Computed values

crystal  space group  case  functional  remark  result  measured
Pb3Si3Sn2  Cmm2, orthorhombic  -  r2SCAN  -  bulk modulus 47 GPa  -
half-Heusler GePtTi  F-43m, cubic  +1.5% axial strain along [110] at fixed cross-section  HSE06  -  calculated band gap 1.5 eV  -
SeTi2  P6_3/mmc, hexagonal  lattice fixed to that of Ti2S  MACE-MPA-0 (machine-learned potential)  without LO-TO splitting  top optical phonon 347 cm⁻¹  -
AlInNSb  P3m1, trigonal  -  BLYP  -  volume 24 Å³ per atom  -
Mo2RuTi2  I4/mmm, tetragonal  -  HSEsol  -  calculated band gap 0.0 eV  -
Ga2S3SeTl2  Cm, monoclinic  -  r2SCAN+rVV10  -  density 5.827 g/cm³; mean distance to the nearest neighbour 2.467 Å; lattice constant a 17.14 Å; lattice constant b 3.774 Å; lattice constant c 6.546 Å; β of the conventional cell 103.2 °  -
Cd2GeN4Sn  I-4, tetragonal  -  LDA  -  energy of formation -0.2 eV per atom  -
HfMo2Ti  P4/mmm, tetragonal  -  WC  -  density of states within about 0.2 eV of the Fermi level 1.639 states/eV per atom; mean Fermi velocity 3.824 10⁵ m/s  -
O4SnZr  I-4m2, tetragonal  +2.4% (001) biaxial strain, out-of-plane dimension fixed  PBEsol  -  energy relative to the unstrained cell 17.67 meV/atom; mean in-plane stress, positive in tension 8.235 GPa  -
SnGe3Se3Te  Pm  -2.4% biaxial strain in the (001) plane, other dimensions held  HSE06  -  calculated smallest direct gap 0.866 eV  -
TaAu  P4/nmm  +2.4% uniaxial strain along [100]  HSE06  -  density of states within about 0.2 eV of the Fermi level 0.610 states/eV per atom; mean Fermi velocity 5.346 10⁵ m/s; energy relative to the unstrained cell 4.209 meV/atom; uniaxial stress, positive in tension 1.376 GPa  -
CoPd3  P4/mmm, tetragonal  under biaxial strain of +1% in the (001) plane  LDA  -  net moment 0.7 μB per atom  unstrained CoPd3 (phase not stated): saturation moment per atom = 0.85 μB (extrapolated to 0 K and infinite field, magnetic induction)